crystal  symmetry  theory  remark  net magnetization [μB per atom]
GeN2Na2  C2/c  r2SCAN+rVV10  -  0.00
delafossite AgCrO2  -  DFT-r2SCAN  -  0.00
AuK3N6  P-3m1  r2SCAN+rVV10  -  0.00
AgFPoSr  P4/nmm  r2SCAN+rVV10  -  0.00
F6NiZr  Fm-3m  DFT-PBE  -  0.00
CuMgO2  Pmma  DFT-r2SCAN  -  0.00
AlBeU  C2/m  DFT-r2SCAN  -  0.00
Ni3SSe  R3  DFT-PBE  -  0.00
Ta10V2O7  Amm2  DFT-PBE  -  0.00
NaSnF3  P63mc  HSE06+D3  -  0.00
AgS  C2/m  r2SCAN+D4  -  0.00
GaGeLa  P2_13  DFT-r2SCAN  -  0.00
TiSnF8  C2  r2SCAN+rVV10  -  0.00
AcMnOP  P4/nmm  DFT-r2SCAN  -  0.00
LaO9Ta3  P-3m1  DFT-r2SCAN  -  0.00
Na4(CO3)F2  C2  DFT-r2SCAN  -  0.00
Cr3MnO14Y4  R-3m  r2SCAN+U  -  0.41
Fe3Co4NiGa2  R3m  DFT-PBEsol  the magnetic order is undecided  1.42
K2NpO4Rb  P4/mmm  DFT-r2SCAN  the magnetic order is undecided  0.00
AsGdO4  Cmcm  r2SCAN+rVV10  the magnetic order is undecided  0.00
F5MnW  Amm2  r2SCAN+U  -  0.00
I2KTl  I4/mmm  DFT-r2SCAN  -  0.00
B2Ho2Ir5  R-3m  DFT-PBE  4f moments left out  0.00
HgN2S2Th2  C2/m  r2SCAN+rVV10  -  0.00
Al2CuNi  P4/mmm  DFT-r2SCAN  -  0.00
Hf5Ni12  I-4m2  DFT-r2SCAN  -  0.00
iron pyrite (FeS2)  -  DFT-r2SCAN  -  0.00
N2SnSr  Pbca  DFT-r2SCAN  -  0.00
Mg2ScSi2  P4/mbm  DFT-PBE  -  0.00
AlCrF6Na  P-42_1m  r2SCAN+U  the magnetic order is undecided  0.44
6H-CsF3Mn  -  r2SCAN+U  -  0.00
Cs2NaSbF6  Fm-3m  r2SCAN+rVV10  -  0.00